DFT results

According to HSE06, a Na_In center in ordered In0.25Al0.75P [P-43m, cubic] (an ordered alloy) has a Na–P nearest-neighbour bond length for charge -2 of 2.59 Å and a displacement of Na from the lattice site in charge state -2 of 0.01 Å.